1. Ti33.33O66.67 glass, Ir on the Ti site (Ir_Ti), mean over sites: HSE (remark: this method failed its lab check; a learned potential made the glass) trap level Et − Ev (−2/−3) 3.56 eV, trap depth Ec − Et (−2/−3) 0.69 eV, trap level Et − Ev (−1/−3) 3.56 eV, trap depth Ec − Et (−1/−3) 0.68 eV
2. melt-quenched amorphous GeO$_{2}$, Gd-on-Ge substitution, site-averaged: r²SCAN (remark: the same calculation in HSE06 failed its lab check; a learned potential made the glass) trap level Et − Ev (0/−1) 1.36 eV
3. Ga40O60 glass, N on the O site (N_O), mean over sites: HSE (remark: this method failed its lab check; a learned potential made the glass) trap level Et − Ev (+1/0) 1.84 eV, trap depth Ec − Et (+1/0) 1.90 eV, trap level Et − Ev (0/−1) 1.91 eV, trap depth Ec − Et (0/−1) 1.84 eV, trap level Et − Ev (+1/−1) 1.88 eV, trap depth Ec − Et (+1/−1) 1.87 eV
4. La18.18Si18.18O63.64 glass, Cl at an interstitial site (Cl_i), mean over sites: HSE (remark: this method failed its lab check; a learned potential made the glass) trap level Et − Ev (+1/0) 1.79 eV, trap depth Ec − Et (+1/0) 4.04 eV, trap level Et − Ev (0/−1) 1.01 eV, trap depth Ec − Et (0/−1) 4.82 eV, trap level Et − Ev (+1/−1) 1.40 eV, trap depth Ec − Et (+1/−1) 4.43 eV
5. Al25Hf12.5O62.5 glass, electrons trapped by the film itself, mean over sites: r²SCAN (remark: the same calculation in HSE06 failed its lab check; a learned potential made the glass) trap level Et − Ev (0/−1) 4.34 eV, trap level Et − Ev (−1/−2) 4.42 eV, trap level Et − Ev (0/−2) 4.38 eV
6. amorphous ZrSiO4, As on Si's site, mean over sites: r²SCAN (remark: the same calculation in HSE06 failed its lab check; a learned potential made the glass) trap level Et − Ev (+1/0) 2.97 eV, trap level Et − Ev (0/−1) 1.28 eV, trap level Et − Ev (+1/−1) 2.13 eV
7. melt-quenched amorphous InGaZnO$_{4}$, Se-on-Ga substitution, site-averaged: HSE (remark: this method failed its lab check; a learned potential made the glass; often metastable) trap level Et − Ev (+1/0) 3.38 eV, trap depth Ec − Et (+1/0) -0.69 eV
8. Hf16.67Si16.67O66.67 glass, H at an interstitial site (H_i), mean over sites: HSE (remark: this method failed its lab check; a learned potential made the glass; the carrier often lies away from the defect) trap level Et − Ev (+1/0) 5.16 eV, trap depth Ec − Et (+1/0) 0.78 eV, trap level Et − Ev (0/−1) 2.87 eV, trap depth Ec − Et (0/−1) 3.07 eV
9. Al40O60 glass, Ag on the Al site (Ag_Al), mean over sites: r²SCAN (remark: the same calculation in HSE06 failed its lab check; a learned potential made the glass) trap level Et − Ev (+1/0) 0.12 eV, trap level Et − Ev (0/−1) 1.29 eV, trap level Et − Ev (−1/−2) 1.69 eV, trap level Et − Ev (0/−2) 1.49 eV
10. Si33.33O66.67 glass, Ta on the Si site (Ta_Si), mean over sites: HSE (remark: this method failed its lab check; a learned potential made the glass; HSE06 spreads holes too much in silica) trap level Et − Ev (+1/0) 4.64 eV, trap depth Ec − Et (+1/0) 2.85 eV, trap level Et − Ev (0/−1) 6.06 eV, trap depth Ec − Et (0/−1) 1.43 eV
11. Zn20Sn20O60 glass, H at an interstitial site (H_i), mean over sites: HSE (remark: this method failed its lab check; a learned potential made the glass; only 1 of 6 sites gave a value) trap level Et − Ev (+1/−1) 3.39 eV, trap depth Ec − Et (+1/−1) -0.89 eV
12. amorphous HfO2, F on O's site, mean over sites: HSE (remark: this method failed its lab check; a learned potential made the glass; the carrier often lies away from the defect) trap level Et − Ev (+1/0) 4.89 eV, trap depth Ec − Et (+1/0) 0.73 eV